Calculated properties

crystal  symmetry  theory  result
Li4TiSnO6 (lithium titanium tin oxide)  C2  r2SCAN  hole effective mass m_h* at 10° from the (001) normal 1.4 m_0; hole eff. mass (10° from a) 3.6 m_0; hole mass along the b-axis 11 m_0
Ag7InF12 (silver indium fluoride)  R-3  HSE06  theoretical E_gap 0.00 eV